{"compound": "Cs2GeCl5Br", "space_group": "I4mm, #107", "system": "uniaxially strained by -1.5% along [001]", "method": "DFT-PBEsol", "remark": "doubtful", "mh* (harmonic average over directions) [mₑ]": 1.310}
{"compound": "NbGaSr2O6", "space_group": "I4/m, #87", "method": "DFT (r2SCAN)", "remark": "doubtful: two programs disagree under PBEsol", "mh* (harmonic average over directions) [mₑ]": 1.422}
{"compound": "MgIn2SiN4", "space_group": "I-42m", "method": "DFT-PBEsol", "mh* (harmonic average over directions) [mₑ]": 1.016, "VRH shear modulus G [GPa]": 72.77, "VRH Young's modulus [GPa]": 188.7, "elastic modulus C11 [GPa]": 228.3, "elastic modulus C12 [GPa]": 112.1}
{"compound": "Mg2SnO4", "space_group": "C2/m", "system": "+1.5% uniaxial strain along [100]", "method": "MVS", "mh* (harmonic average over directions) [mₑ]": 2.222}
{"compound": "Bi2PbO6", "space_group": "P-31m, #162", "method": "rSCAN", "mh* (harmonic average over directions) [mₑ]": 0.634}
{"compound": "SnAg3F7", "space_group": "R3m, #160", "method": "DFT-PBEsol", "remark": "doubtful", "mh* (harmonic average over directions) [mₑ]": 3.216}
{"compound": "CSe2 (carbon diselenide)", "space_group": "Pbcn, #60", "method": "PBEsol+D3", "mh* (harmonic average over directions) [mₑ]": 1.067}
{"compound": "AlLuH6", "space_group": "R-3m, #166", "method": "DFT (LDA)", "remark": "doubtful", "mh* (harmonic average over directions) [mₑ]": 0.370}
{"compound": "Rb2CdGeTe4", "space_group": "I-42m", "system": "on the lattice of Cs2CdGeTe4", "method": "SCAN", "remark": "doubtful", "mh* (harmonic average over directions) [mₑ]": 0.663}
{"compound": "M'-lutetium tantalate", "system": "-2% equibiaxial strain in (100)", "method": "BEEF-vdW", "mh* (harmonic average over directions) [mₑ]": 1.869}
{"compound": "TlBa2O3F", "space_group": "P4/nmm, #129", "system": "fixed Ba2InO3F cell", "method": "DFT (r2SCAN)", "mh* (harmonic average over directions) [mₑ]": 0.811}
{"compound": "CdS (cadmium sulfide)", "space_group": "P63mc, #186", "method": "DFT (r2SCAN)", "mh* (harmonic average over directions) [mₑ]": 0.354, "expt.": "CdS (wurtzite, zincblende): hole mass 0.8 m_e (300 K)"}
{"compound": "ordered Cd0.75Hg0.25S", "space_group": "Amm2, #38", "system": "+0.75% equibiaxial strain in (010)", "method": "DFT-PBEsol", "mh* (harmonic average over directions) [mₑ]": 0.253, "median optical transition energy [eV]": 4.709, "total energy per atom referenced to zero strain [meV per atom]": 0.623, "average in-plane stress (tensile positive) [GPa]": 0.586}
{"compound": "C10H10Cl2HgN6O2", "space_group": "P-1", "method": "rVV10", "remark": "doubtful", "mh* (harmonic average over directions) [mₑ]": 1.734}
{"compound": "C5H12Cl2N4OZn", "space_group": "P-1, #2", "method": "r²SCAN+D3(BJ)", "remark": "doubtful", "mh* (harmonic average over directions) [mₑ]": 4.835}
{"compound": "Ba3Hf2S7", "space_group": "I4/mmm", "system": "+2.4% shear strain between [110] and [001]", "method": "DFT-PBEsol", "mh* (harmonic average over directions) [mₑ]": 0.756, "total energy per atom referenced to zero strain [meV per atom]": 1.128, "shearing stress [GPa]": 0.594}
{"compound": "Cd3Sr2BaO6", "space_group": "C2, #5", "method": "HLE16", "remark": "doubtful", "mh* (harmonic average over directions) [mₑ]": 3.667}
{"compound": "TlLiO", "space_group": "Pmmn, #59", "method": "AM05", "remark": "doubtful", "mh* (harmonic average over directions) [mₑ]": 0.577}
{"compound": "C4H8N10S8", "space_group": "P-1, #2", "method": "r²SCAN+D4", "remark": "doubtful", "mh* (harmonic average over directions) [mₑ]": 2.383}
{"compound": "CuAg2PO4", "space_group": "P1, #1", "system": "ε = +1.6% along [001], all other strain components zero", "method": "DFT-PBEsol", "mh* (harmonic average over directions) [mₑ]": 2.373, "total energy per atom referenced to zero strain [meV per atom]": 0.613, "uniaxial stress (+ tensile, − compressive) [GPa]": 1.399}
{"compound": "SnHf5N8", "space_group": "F-43m, #216", "method": "MVS", "mh* (harmonic average over directions) [mₑ]": 0.612}
{"compound": "Pb2H6Zn", "space_group": "P21/c, #14", "method": "optB88-vdW", "mh* (harmonic average over directions) [mₑ]": 0.998, "VRH shear modulus G [GPa]": 7.55, "VRH Young's modulus [GPa]": 18.78, "Poisson's ratio (Hill)": 0.244}
{"compound": "ScB4As5", "space_group": "I-4, #82", "method": "DFT (r2SCAN)", "mh* (harmonic average over directions) [mₑ]": 0.539}
{"compound": "C6H3F3", "space_group": "C2/c", "method": "mBEEF", "remark": "doubtful", "mh* (harmonic average over directions) [mₑ]": 6.785}